When monoclinic Cs2Au2PaTe4 (C2/m) is calculated with r2SCAN+rVV10 shifted to the HSE06 gap, the double refraction for 589 nm light is 0.971.
When monoclinic Li2LaPuSe4 (P2/m) is calculated with r2SCAN+rVV10 shifted to the HSE06 gap, the double refraction for 589 nm light is 0.326.
We ran r2SCAN+rVV10 shifted to the HSE06 gap on orthorhombic Ba2BeUS5 (Cmc2_1) and found that its double refraction for 589 nm light is 0.590.
We ran r2SCAN+rVV10 shifted to the HSE06 gap on TcCl3 (R-3m) and found that its double refraction for 589 nm light is 0.328.
We ran r2SCAN+rVV10 shifted to the HSE06 gap on orthorhombic CsCuPaTe3 (Cmcm) and found that its double refraction for 589 nm light is 0.367.